{"compound": "Si(110) surface with all other surface sites capped by H", "system": "reaction SiHCl3(g) → SiHCl2* + Cl* (dissociative adsorption) at two bonded surface atoms (bare Si and bare Si), 1.25 nm² cell", "method": "transition-state theory on r²SCAN+rVV10", "remark": "this method missed its lab check on barriers", "log10(k/s⁻¹) from the adsorbed state at 800 °C": 10.8, "log10(k/s⁻¹) from the adsorbed state at 1000 °C": 11.0}
{"compound": "α-cristobalite SiO2(101) with 4.9 single silanols per nm²", "system": "reaction O-WF5* + Si2H6 → O-WHF4* + SiH2(SiH3)F (ligand swap with a co-reactant; following O-H* + WF6 → O-WF5* + HF; the grafted W is bonded to one O of the surface), 1.63 nm² cell", "method": "transition-state theory on r²SCAN+rVV10", "remark": "not checked against measurements", "log10(k/s⁻¹) from the adsorbed state at 300 °C": 1.9, "log10(k/s⁻¹) from the adsorbed state at 400 °C": 3.3}